Simulation summary

Pd<sub>3</sub>Ni<sub>3</sub>Ge<sub>2</sub>Si (No. 157), N<sub>i</sub><sup>0</sup>, 27-atom simulation cell / r2SCAN+rVV10 / density of states within about 0.4 eV of the Fermi energy 0.312 states/eV per atom
V5Co (Cmmm), (010) surface, 18.3 Å film / HISS / calculated VBM–CBM gap 0.0 eV
In<sub>2</sub>NAs (No. 26), (110) facet, slab thickness = 10.1 Å / DFT-HSE06 / VBM depth below vacuum 5.4 eV
RuWO<sub>5</sub> (No. 38) / r2SCAN-L / density of states within about 0.4 eV of the Fermi energy 0.259 states/eV per atom
SnTeS4 (C2/m), sheet, 1 layer / HSE06+D3 / calculated E<sub>g</sub>^dir 1.680 eV
SnGe<sub>4</sub>S<sub>3</sub>Te<sub>2</sub> (No. 160), (11-20) facet, slab thickness = 4.0 Å / DFT-HSE06 / VBM depth below vacuum 5.3 eV
IrCo<sub>2</sub>Pt (No. 129), (100) facet, slab thickness = 7.4 Å / DFT-HSE06 / density of states within about 0.2 eV of the Fermi energy 0.354 states/eV per atom / spin polarisation near the Fermi level 0.45 %
ZrWN<sub>2</sub> (No. 174) / PET-MAD-S 1.6 (machine-learned potential) / ΔH<sub>f</sub> -1.1 eV atom⁻¹
Bi2Sb4Se3Te6 (P3m1), Ti substituting for Bi (next to 6 Te), 1 in 6 / r2SCAN+D3(BJ) / a-axis lattice constant 4.222 angstrom / cell parameter along the c axis 30.21 angstrom / mean distance between the dopant and its 6 nearest neighbours 2.862 angstrom / per-atom volume change ΔV/V<sub>0</sub> -1.180 %
TaRhCoZn (No. 216) / TM / net magnetization 0.3 Bohr magnetons per atom
CaCu<sub>2</sub>Al<sub>2</sub> (No. 139), (100) facet, slab thickness = 4.1 Å / DFT-PBEsol / surface energy 1.2 J m⁻²
Al4In2PSb5 (Aem2) / N12-SX / calculated VBM–CBM gap 1.4 eV
La18Ir3CoNi2 (P-1) / DFT-HSE06 (remark: doubtful: it includes the strain energy of another functional's geometry) / ΔH<sub>f</sub> -0.3 eV atom⁻¹
Cd<sub>5</sub>S<sub>3</sub>Te<sub>2</sub> (No. 160), (11-20) facet, slab thickness = 6.4 Å / DFT-HSE06 / mean distance to the closest neighbouring atom 2.581 angstrom / film thickness (nucleus to nucleus) 5.163 angstrom / minimum atomic pair distance r<sub>min</sub> 2.465 angstrom
epsilon-FeSi-type nickel monosilicide, In<sub>Si</sub>, on 1 of 16 sublattice sites / optB88-vdW (remark: doubtful: it includes the strain energy of another functional's geometry) / ΔE<sub>sub</sub> 0.6 eV
MgY4Ga3 (P4/mmm), neutral Mg vacancy, 32-atom cell, from the pure elements / r2SCAN+D3(BJ) / formation energy E<sub>f</sub> 0.3 eV
La<sub>8</sub>PdSn<sub>2</sub> (No. 12) / SG4 / density of states within about 0.4 eV of the Fermi energy 1.148 states/eV per atom
RbKNaSb (No. 216) / WC / harmonic mean of the directional hole effective masses 0.256 m_e / Hill shear modulus 9.12 GPa / Young's modulus (Voigt–Reuss–Hill average) 23.02 GPa / elastic constant C<sub>11</sub> 25.85 GPa / elastic constant C<sub>12</sub> 11.27 GPa
antifluorite magnesium germanide (No. 225), Rh<sub>Mg</sub>, x_Rh = 3.12% / DFT-r2SCAN (remark: doubtful: the moment doesn't fit the electron count, so bands are partly filled on this k-mesh) / calculated HOMO-LUMO energy gap ΔE<sub>HL</sub> 0.000 eV
Ba<sub>3</sub>CaSn<sub>2</sub>O<sub>9</sub> (No. 164), V<sub>Ba</sub><sup>0</sup> (site 1 of 2), 30-atom simulation cell, with respect to the elemental phases / DFT-HSE06 (remark: doubtful: it includes the strain energy of another functional's geometry) / formation energy E<sub>f</sub> 11.1 eV
Pd<sub>3</sub>Au<sub>2</sub>Al (No. 65) / PET-OMAD-S (machine-learned potential) / Hill shear modulus 48.50 GPa / Young's modulus (Voigt–Reuss–Hill average) 133.1 GPa / ν<sub>H</sub> 0.372
Ta<sub>2</sub>MoMnRu<sub>2</sub> (No. 107) / DFT-r2SCAN / calculated VBM–CBM gap 0.0 eV
Pd<sub>9</sub>CuIn<sub>2</sub> (No. 123), V<sub>Pd</sub><sup>0</sup> (site 4 of 4), 24-atom simulation cell / DFT-r2SCAN / density of states within about 0.4 eV of the Fermi energy 0.731 states/eV per atom
alpha-bismuth ferrite, Se<sub>Fe</sub>, on 1 of 8 sublattice sites / PBEsol+DMFT / largest local d moment surviving at long times in the paramagnet 4.743 μ_B / maximum instantaneous local moment of a d shell 4.767 μ_B
La<sub>2</sub>ZnIn (No. 123), (110) facet, slab thickness = 13.3 Å / vdW-DF2 / density of states within about 0.2 eV of the Fermi energy 1.137 states/eV per atom
Mg<sub>2</sub>ZrFeRh<sub>4</sub> (No. 123), Cd<sub>Mg</sub> (site 2 of 2), on 1 of 8 sublattice sites / DFT-r2SCAN / ΔE<sub>sub</sub> 0.6 eV
Sr<sub>5</sub>Se<sub>4</sub>Te (No. 87), (100) facet, slab thickness = 9.9 Å / GAM / VBM depth below vacuum 4.3 eV
Sb<sub>5</sub>Se<sub>5</sub>S<sub>2</sub> (No. 12), (100) facet, slab thickness = 6.6 Å / DFT-HSE06 / work function φ 5.0 eV
GdCuO3 (R-3c) / DFT-HSE06 / largest local magnetic moment (spin contribution) 6.936 μ_B
Hf<sub>2</sub>TaIr (No. 123), Ta<sub>Ir</sub><sup>0</sup>, 32-atom simulation cell, with respect to the elemental phases / MACE-MPA-0 (machine-learned potential) / formation energy E<sub>f</sub> 2.5 eV
Ti<sub>2</sub>Cr<sub>2</sub>AlC<sub>3</sub> MAX phase / DFT-r2SCAN (remark: doubtful: it includes the strain energy of another functional's geometry) / ΔH<sub>f</sub> -0.6 eV atom⁻¹
Sr4NbSb3O14 (Cm) / SevenNet-l3i5 (machine-learned potential) / bulk modulus 119 GPa